Simulation summary

[GGA-PBEsol] AgBTe2 (space group C2/m): lowest optical phonon at the zone centre (negative if imaginary) = 55.98 cm⁻¹
[GGA-PBEsol] RbAu3Te2 (space group P-3m1): lowest optical phonon at the zone centre (negative if imaginary) = 18.16 cm⁻¹, mean electronic relative permittivity = 8.166, long-wavelength refractive index (mean over directions) = 2.858
[PET-OMat-S (machine-learned potential)] Zr3MnO (space group Pm-3m): lowest optical phonon at the zone centre (negative if imaginary) = 139.7 cm⁻¹
[r2SCAN+D3(BJ)] AcHgO6I (space group P312): lowest optical phonon at the zone centre (negative if imaginary) = -38.96 cm⁻¹, mean electronic relative permittivity = 3.835, long-wavelength refractive index (mean over directions) = 1.958, birefringence (extraordinary less ordinary index) = -0.145